Bi2TeO6 [Ccce, #68] / rMS-RPBEl / computed electronic band gap: 1.7 eV
Pt3CaB [P4mm, #99] / r²SCAN / density of states N(E) averaged over approximately E_F ± 0.2 eV: 0.319 states/eV per atom / intraband plasma frequency ω_p (isotropic average): 4.683 eV / free-carrier plasma energy in the ab plane: 4.555 eV / free-carrier plasma energy in the c direction: 4.929 eV / directionally averaged resistivity–mean free path product: 15.08 10⁻¹⁶ Ω m² / ab-plane ρ × λ: 16.74 10⁻¹⁶ Ω m²